DFT results

BEEF-vdW predicts that In2Ir2Sr (space group I4/mmm, No. 139) has a D(E) averaged from about 0.2 eV below to about 0.2 eV above EF of 0.481 states/eV per atom, a G_Hill of 28.28 GPa, a Young's modulus (Voigt–Reuss–Hill average) of 76.63 GPa, an elastic constant C11 of 124.4 GPa, an elastic constant C12 of 51.48 GPa and an elastic constant C13 of 77.24 GPa.
DFT-PBEsol gives Ga4Zn2InMgBa2 (space group C222, No. 21) (-1.5% (001) biaxial strain, out-of-plane dimension fixed) (remark: doubtful) a D(E) averaged from about 0.2 eV below to about 0.2 eV above EF of 0.418 states/eV per atom.
DFT (LDA) gives RuTi3 (space group Immm, No. 71) (ε_biax = -2% in the (001) plane) a D(E) averaged from about 0.2 eV below to about 0.2 eV above EF of 1.139 states/eV per atom and a mean Fermi velocity ⟨vF⟩ of 2.686 10⁵ m/s.
rVV10 gives Pt2SnSe6 (space group P-3m1, No. 164) a D(E) averaged from about 0.2 eV below to about 0.2 eV above EF of 0.182 states/eV per atom, a G_Hill of 22.17 GPa, a Young's modulus (Voigt–Reuss–Hill average) of 57.56 GPa, an elastic constant C11 of 131.1 GPa, an elastic constant C12 of 48.65 GPa and an elastic constant C13 of 30.49 GPa.
DFT-r2SCAN gives Ti2PdAg (space group Fm-3m) a D(E) averaged from about 0.2 eV below to about 0.2 eV above EF of 0.977 states/eV per atom, a mean Fermi velocity ⟨vF⟩ of 3.165 10⁵ m/s, a spin polarization around the Fermi energy of 31.74 % and a largest atomic spin magnetic moment of 0.951 μB.
AM05 gives MnCr2Ta (space group F-43m, No. 216) (ε_biax = +2.4% in the (111) plane) a D(E) averaged from about 0.2 eV below to about 0.2 eV above EF of 0.702 states/eV per atom, a mean Fermi velocity ⟨vF⟩ of 2.286 10⁵ m/s, a strain energy of 14.52 meV atom⁻¹ and a mean in-plane stress σ∥ (positive = tensile) of 7.792 GPa.
DFT-r2SCAN predicts that WTaN (space group P31m, No. 157) has a D(E) averaged from about 0.2 eV below to about 0.2 eV above EF of 0.447 states/eV per atom.
OFR2 gives Al3RhHf2 (space group R-3m, No. 166) a D(E) averaged from about 0.2 eV below to about 0.2 eV above EF of 0.731 states/eV per atom.
DFT-HSE06 predicts that InZnCaBa (space group F-43m, No. 216) has a D(E) averaged from about 0.2 eV below to about 0.2 eV above EF of 0.570 states/eV per atom and a mean Fermi velocity ⟨vF⟩ of 6.032 10⁵ m/s.
OFR2 predicts that RuNbTa2 (space group P4/mmm, No. 123) (ε_biax = -2.25% in the (100) plane) has a D(E) averaged from about 0.2 eV below to about 0.2 eV above EF of 0.514 states/eV per atom, a mean Fermi velocity ⟨vF⟩ of 5.507 10⁵ m/s, a strain energy of 19.41 meV atom⁻¹ and a mean in-plane stress σ∥ (positive = tensile) of -8.502 GPa.
DFT-r2SCAN predicts that InTa3 (space group Cmmm, No. 65) has a D(E) averaged from about 0.2 eV below to about 0.2 eV above EF of 0.834 states/eV per atom, a mean Fermi velocity ⟨vF⟩ of 4.063 10⁵ m/s, an intraband plasma frequency ωp (isotropic average) of 5.189 eV and a product of resistivity and electron mean free path, averaged over directions of 9.793 10⁻¹⁶ Ω m².
r²SCAN+SOC predicts that SnIrCa (space group P4/nmm, No. 129) (external pressure of 1.5 GPa) has a D(E) averaged from about 0.2 eV below to about 0.2 eV above EF of 0.473 states/eV per atom.
DFT-PBEsol predicts that Mo4TaW (space group Cmmm, No. 65) has a D(E) averaged from about 0.2 eV below to about 0.2 eV above EF of 0.481 states/eV per atom, a G_Hill of 125.3 GPa, a Young's modulus (Voigt–Reuss–Hill average) of 326.8 GPa, an intraband plasma frequency ωp (isotropic average) of 7.085 eV, a product of resistivity and electron mean free path, averaged over directions of 8.259 10⁻¹⁶ Ω m² and a Poisson's ratio from the Hill-averaged bulk and shear moduli of 0.304.
BLYP predicts that GaPdFeMn (space group F-43m, No. 216) has a D(E) averaged from about 0.2 eV below to about 0.2 eV above EF of 0.715 states/eV per atom, a mean Fermi velocity ⟨vF⟩ of 1.793 10⁵ m/s, a spin polarization around the Fermi energy of 43.53 % and a largest atomic spin magnetic moment of 3.167 μB.
DFT-HSE06 gives ordered Zr0.25Ti0.75Si (space group Cm, No. 8) (+2% [100] uniaxial strain) a D(E) averaged from about 0.2 eV below to about 0.2 eV above EF of 0.240 states/eV per atom, a strain energy of 3.361 meV atom⁻¹ and an axial stress under uniaxial loading (tensile positive) of 3.555 GPa.
DFT-r2SCAN predicts that BiCuAg (space group I4mm, No. 107) (lattice parameters set to AgCuIn values) (remark: doubtful: it relaxed to a cell whose proportions differ from the given one's by over 8%) has a D(E) averaged from about 0.2 eV below to about 0.2 eV above EF of 0.249 states/eV per atom and a mean Fermi velocity ⟨vF⟩ of 12.31 10⁵ m/s.